DFT results

Formula	Space group	Case	Functional	Remark	Result
slab of Ge(110) whose top-layer atoms are each capped with one H	-	etch step (*Ge)(*GeH)2GeCl + HCl(g) → (*Ge)(*GeH)GeCl2 + *GeH2 (HCl breaking the Ge-Ge chain bond), 1.36 nm² cell	r²SCAN+rVV10	-	Ge–Cl distance of the newly created bond at the product geometry 2.21 angstrom; Ge–H distance of the newly created bond at the product geometry 1.55 angstrom
tetragonal PTO	#99	point defect Ru_{Ti}	DD-RSH-CAM	less sure for a partly filled d or f shell; a charge may not be stable	(−4/−2) transition level above the valence band 3.73 eV; (−4/−2) transition level below the conduction band 0.15 eV
one Cu atom on free-standing monolayer 1T-HfSe2 with one Se vacancy in the upper face	-	where it lands from above	r²SCAN+rVV10	the spin state depends on the k-mesh	local magnetic moment on the Cu atom from Hirshfeld partitioning 0.01 μ_B; total spin magnetic moment 1 μ_B
rocksalt magnesia	-	point defect S_{O}, net spin 0 μB at charge +4 and 1 μB at charge +3	DFT (r2SCAN)	one charge is never the lowest (negative U); the spin is unsure; an unsure charge correction; one charge would lose its carrier to a band	total mass-weighted distortion ΔQ (+4/+3) 9.51 amu^½ Å; maximum atomic displacement between charge states +4 and +3 1.23 angstrom
initially bare W(110), after adsorbing 14.2 F per nm²	-	0.85 nm² cell	r²SCAN+rVV10	-	mean QTAIM (Bader) atomic charge of added F bonded to 2 W -0.68 e; average F–W bond length of added F bonded to 2 W 2.095 angstrom
first transition state in the aqueous cleavage of the Si-O bond of Si(CH3)(OH)2-OSiH3 (a cluster model of a low-k organosilicate) by water (helped by ethylenediamine)	-	3 further explicit waters, etchant at 1 mol/L, associative path; at this point: Si-O forms and 2 H transfers	B3LYP-D4/C-PCM	-	Si-O bond distance (bond to the leaving group) 1.725 angstrom; imag. freq. (abs. value) 700 1/cm; interatomic distance r(Si-O) for the developing bond 2.053 angstrom; ∠(incoming group···central atom–leaving group) 174 °
Cl⁻ + Ag(C₂H₄)⁺ ion-pair channel of gas-phase AgCl(C₂H₄) under electron impact	-	-	ωB97M-V//ωB97X-D3(BJ)	not checked against measurements	0 K thermochemical threshold energy 6.57 eV
[Ru(NH₃)(H₂O)₅]3+ in water	-	octahedral, doublet	B3LYP-D4/C-PCM with no outer waters	-	ruthenium–ammonia bond length 2.078 angstrom; shortest Ru–OH2 bond length 2.031 angstrom; longest Ru–OH2 bond length 2.131 angstrom